At the ωB97M-V with measured sublimation enthalpies and rev-vdW-DF2's formation energy of the solid level, the reaction Ti(CH3)2Cp2(g) + 10 SiH2Cl2(g) → TiSi(s) + CpH(g) + 2 SiHCl3(g) + 7 SiCl2(g) + 7 CH4(g) (remark: this method missed its lab check) shows a reaction enthalpy ΔH at T = 298 K of 3.04 eV. According to HSE, an N vacancy in the interfacial region of pseudomorphic Al<sub>0.5</sub>Ga<sub>0.5</sub>N on GaN(0001) (3.6 Å into the GaN from interface 2, the N face, (000-1), of GaN against Al0.5Ga0.5N, at a site bonded to 4 Ga, Fermi level at the VBM of GaN, against N2 molecules) (remark: one site in one model; not checked against measurements) has a formation energy for a defect charge of +3 of 0.11 eV, a formation energy for a defect charge of +2 of 0.66 eV, a formation energy for a defect charge of +1 of 1.09 eV, a formation energy for a defect charge of 0 of 4.19 eV and a formation energy for a defect charge of -1 of 7.36 eV. According to G0W0@ωB97X-D3(BJ)//ωB97X-D3(BJ), gaseous BCl(OtBu) (name: (tert-butoxo)chloroboron) (remark: not checked against measurements) has a BE of occupied level 1 (levels counted from the highest, degeneracies grouped) of 8.2 eV, a BE of occupied level 2 (levels counted from the highest, degeneracies grouped) of 11.4 eV, a BE of occupied level 3 (levels counted from the highest, degeneracies grouped) of 11.8 eV, a BE of occupied level 4 (levels counted from the highest, degeneracies grouped) of 12.2 eV, a BE of occupied level 5 (levels counted from the highest, degeneracies grouped) of 12.4 eV and a BE of occupied level 6 (levels counted from the highest, degeneracies grouped) of 12.5 eV. According to HSE, an aluminum–scandium defect pair (Al<sub>Zr</sub>–Sc<sub>Zr</sub>) in monoclinic ZrO<sub>2</sub> (charge -1, spin 1/2, about C1 symmetry, nucleus: O with 1 Al at 1.86 Å and 2 Zr at 2.04 to 2.16 Å, 2.66 Å from the atom with the most spin) (remark: this charge is never the stable one) has an oxygen-17 hyperfine interaction tensor eigenvalue closest to zero of -1.13 MHz, an oxygen-17 hyperfine interaction tensor eigenvalue with the middle absolute value of -1.20 MHz, a principal component of A(¹⁷O) with the largest absolute value of -17.1 MHz and an A<sub>iso</sub>^core(¹⁷O) of 4.20 MHz. At the harmonic transition-state theory on optB88-vdW//rev-vdW-DF2 level, HCHO* → HCO* + H* on EtCp-precovered Mo(110) (2.3 EtCp/nm²) (periodic surface cell of 1.75 square nanometres) (remark: the same calculation in rev-vdW-DF2 missed its lab check on clean surfaces' barriers; any barrier to entering the layer is left out) shows a log10 of the probability of reaction per impinging gas molecule at 300 °C, provided the layer does not block it of 0.0. According to HSE, germanium-site iridium in rutile GeO<sub>2</sub> [P4<sub>2</sub>/mnm, #136] has a zero-phonon transition energy for electron capture by the q = +1 defect of 2.34 eV, an E<sub>rel</sub> (e⁻ capture at q = +1) of 0.74 eV, an average phonon energy for electron capture in charge state +1 of 91 meV, a S (Huang–Rhys, lower bound) for e⁻ capture at q = +1 of 8.1, a classical barrier for nonradiative electron capture in the +1 charge state of 0.87 eV and a peak photon energy emitted if electron capture by the +1 charge state is radiative of 1.60 eV. At the ωB97M-V/SMD//B3LYP-D4 with no outer waters level, the neutral complex [Ge(C<sub>9</sub>H<sub>6</sub>NO)(OH)<sub>3</sub>] in water (trigonal bipyramidal, singlet, ligand bound by 1 phenolic O and 1 ring N; ligand, in any protonation state: 8-hydroxyquinolinate) shows a WBO(Ge–O, ligand phenolic) of 0.60, a Ge–N(ring) Wiberg bond index of 0.42, a min. Ge–O(hydroxo) Wiberg bond order (WBO) of 0.67 and a maximum Ge–OH Wiberg bond index of 0.73. At the RPBE at r2SCAN's lattice level, a phosphorus–titanium defect pair (P<sub>Si</sub>–Ti<sub>Hf</sub>) in HfSiO<sub>4</sub> [I4<sub>1</sub>/amd, #141] (charge state -3, C1 symmetry) shows an average distance between the defect P atom and 3 neighboring O atoms of 1.594 Å. According to r2SCAN + transition-state theory with a kT/h prefactor, a near-interface Ge dangling bond backed by three Ge, GeO<sub>2</sub> on Ge(001) (1.5 Å into the Ge from interface 2, total charge 0, reaction: Ge-H + H′2 → Ge-H′ + HH′) (remark: one path at one site in one model; not checked against measurements) has a log10(k<sub>forward</sub> [s⁻¹]), ZPE included, at 125 °C of -10.2, a log10(k<sub>forward</sub> [s⁻¹]), ZPE included, at 400 °C of -0.5, a decadic logarithm of the ZPVE-corrected rate constant of the reverse reaction in s⁻¹ at 125 °C of -10.1 and a decadic logarithm of the ZPVE-corrected rate constant of the reverse reaction in s⁻¹ at 400 °C of -0.5. According to r2SCAN+rVV10, the reaction PH3(g) → PH2* + H* (dissociative adsorption; PH2 goes to the Ga atom and H to the Sb atom) at two bonded surface atoms (bare Ga and bare Sb) on clean GaSb (110) facet (1.58 nm² simulation cell) (remark: not checked against measurements) has a pre-reaction adsorption energy, negative when bound of -0.80 eV, an E<sub>rxn</sub> (product vs. separated reactants) of -0.05 eV and a reaction energy at the most stable site found, from separated reactants to product of -0.42 eV. At the r²SCAN level, Mn substituting for Al at the coincidence interface of RuAl(110) with N-terminated TiN(111) (most stable site, one solute atom per 1.64 nm², matched at 13:21 surface cells, rotated by 11.3°, TiN strained by 1.7% and -1.2%) (remark: an idealized interface, with no sites tried inside the TiN) shows a solute-to-nearest-N distance for the Mn solute of 2.11 Å, a solute-to-nearest-Ru distance for the Mn solute of 2.59 Å, a solute-to-nearest-Ti distance for the Mn solute of 2.83 Å, a Bader partial charge of the Mn impurity atom of 0.96 e, a Hirshfeld spin moment of the Mn solute of 3.41 μB and an atomic volume of the Mn solute (Voronoi) of 12.5 Å³. At the HISS level, a vacancy–vacancy defect pair (Va<sub>In</sub>–Va<sub>O</sub>) in c-In<sub>2</sub>O<sub>3</sub> (at the In site with 6 O neighbors (average distance 2.19 Å), spin moment 1 μB in the +2 charge state and 0 μB in the +1 charge state) (remark: one charge is never the lowest (negative U)) shows a mass-weighted atomic displacement between the relaxed +2 and +1 charge states of 3.41 amu^½ Å and a largest atom displacement on changing charge state, +2/+1 of 0.14 Å.